Calculated properties

r2SCAN meta-GGA gives Ba2 O6 Te1 Ti1 (No. 146) a bulk modulus of 67 GPa.
r2SCAN meta-GGA gives H8 N8 Th7 Zr1 (No. 216) a bulk modulus of 154 GPa.
r²SCAN+U+rVV10 gives copper(II) hydrogen sulfate (Cu(HSO4)2) (No. 2) a bulk modulus of 33 GPa.
r2SCAN meta-GGA predicts that Sn2B2O7 (C2/m) has a bulk modulus of 226 GPa.
r²SCAN+U gives NiSn2F6 (Pa-3) a bulk modulus of 13 GPa.
r²SCAN+U predicts that Mn2 O8 Si2 Te1 (No. 8) has a bulk modulus of 49 GPa.
r²SCAN+rVV10 predicts that Ni1 Pt17 S36 (No. 10) has a bulk modulus of 50 GPa.
r2SCAN meta-GGA gives O4 Pa1 Sb1 (No. 33) a bulk modulus of 38 GPa.
r²SCAN+rVV10 predicts that Ge6 Hf4 Sb1 Te1 (No. 38) has a bulk modulus of 114 GPa.
r2SCAN meta-GGA predicts that Ba7Ru8O32 (P1) has a bulk modulus of 39 GPa.
r2SCAN meta-GGA predicts that P2 Rh2 Tm1 (No. 139) has a bulk modulus of 187 GPa.
r2SCAN meta-GGA predicts that tantalum (Ta) (No. 191) has a bulk modulus of 192 GPa. As measured, Ta (bcc, Im-3m) has a bulk modulus of 200 GPa.
r²SCAN+U predicts that inverse trirutile Cr2WO6 (No. 136) has a bulk modulus of 233 GPa.
r²SCAN+D4 gives HfTiTe (P4/nmm) a bulk modulus of 48 GPa.
r2SCAN meta-GGA predicts that Mg3 N12 Sc10 (No. 146) has a bulk modulus of 174 GPa.
r²SCAN+D4 gives SiSbH (P-3m1) a bulk modulus of 22 GPa.
r2SCAN meta-GGA predicts that Hf2 N10 Zr7 (No. 166) has a bulk modulus of 238 GPa.
r2SCAN meta-GGA gives tin tetraborate (SnB4O7) (No. 31) a bulk modulus of 146 GPa.
r²SCAN+rVV10 predicts that Bi1 Mo1 O7 V1 (No. 4) has a bulk modulus of 56 GPa.
r2SCAN meta-GGA gives Al2 Rh3 Ti1 (No. 12) a bulk modulus of 214 GPa.
r2SCAN meta-GGA predicts that Ni2 Pd4 Pt3 (No. 139) has a bulk modulus of 213 GPa.
r²SCAN+rVV10 predicts that InAl2Sb3 (C222) has a bulk modulus of 53 GPa.
r²SCAN+rVV10 gives PbTb2I2 (P-3m1) a bulk modulus of 25 GPa.
DFT (PBEsol) predicts that La1 O2 Y1 (No. 166) has a bulk modulus of 102 GPa.